DFT results

With ωB97X-D3(BJ), we obtain for the gas-phase reaction HfCp2Cl2 + SiH3NHSiH3 → Hf(N(SiH3)2)Cp2Cl + HCl (second reactant: a molecular model of an imide bridge; surface modeled: silicon nitride) a reaction entropy at 298 K and 1 bar of -49.6 J/(mol K) and a zero-point contribution to the reaction enthalpy of -9.1 kJ/mol.
Calculations on the reaction Ru(CH2CHCHCH2)(PhEt)(g) + 4 CH3OH(g) → Ru(s) + 3 CH3CH2CHCH2(g) + 4 HCHO(g) (PhEt: ethylbenzene) with CCSD(T) with measured sublimation enthalpies yield a reaction enthalpy at 298 K of 1.75 eV.
Calculations on the gas-phase ion-pair formation e⁻ + SbH2Ph → SbHPh⁺ + H⁻ + e⁻ with CCSD(T)//ωB97X-D3(BJ) (remark: not checked against measurements) yield a thermochemical threshold energy at 0 K of 9.41 eV.
With r²SCAN+rVV10//rev-vdW-DF2, we obtain for the reaction Rh(acac)(CO)2* → Rh(acac)(CO)* + CO* on Rh(111) (acac: acetylacetonate) (remark: the same calculation in rev-vdW-DF2 missed its lab check; the slab's lower magnetic state isn't used) an activation barrier from the adsorbed reactant of 0.23 eV and an energy of the transition state relative to the gas-phase reactant of -3.71 eV.
With r²SCAN+rVV10, we obtain for a free-standing HfO<sub>2</sub> slab (parent phase: polar orthorhombic Pca21, orientation: (010), cation layers: 6) (polar axis along c, clean surfaces) (remark: not checked against measurements) a mean cation Bader charge in cation layer 1 (counted from the surface, mean of both faces) of 2.57 e, a mean cation Bader charge in cation layer 2 (counted from the surface, mean of both faces) of 2.65 e and a mean cation Bader charge in cation layer 3 (counted from the surface, mean of both faces) of 2.66 e.
Calculations on the intermediate in the aqueous cleavage of the Si-Cl bond of Si(OH)3-Cl by F⁻ (3 further explicit waters, etchant at 1 mol/L, associative path; at this point: adduct) with B3LYP-D4/C-PCM yield a Si-Cl distance (bond to the leaving group) of 2.440 Å, a Si-F distance (new bond) of 1.710 Å and an angle between the new bond and the bond to the leaving group of 176 degrees.
With rev-vdW-DF2//r²SCAN+rVV10, we obtain for the reaction [C6H5N]H* + Mo(NtBu)2(NMe2)2 → [C6H5N]Mo(NtBu)2(NMe2)* + HNMe2 (Mo(NtBu)2(NMe2)2 = bis(tert-butylimido)bis(dimethylamido)molybdenum) at a full inhibitor layer of aniline (bound by aniline → C6H6N* + ½ H2; 4.5 per nm²), less one molecule per cell, on clean TiN(100) surface (supercell area of 1.78 nm²) (remark: not checked against measurements) a reaction energy (from the separated reactants to the separated products) of 1.79 eV.
With DD-r²SCAN, we obtain for P on Si's site next to interstitial O in alpha-quartz SiO2 (P3221) (in its lowest form at each charge) (remark: not checked against measurements) a lowest principal value of the elastic dipole (positive if it expands the crystal) (charge -1, Fermi level at the valence band top) of -3.5 eV, a middle principal value of the elastic dipole (positive if it expands the crystal) (charge -1, Fermi level at the valence band top) of 6.5 eV and a highest principal value of the elastic dipole (positive if it expands the crystal) (charge -1, Fermi level at the valence band top) of 7.6 eV.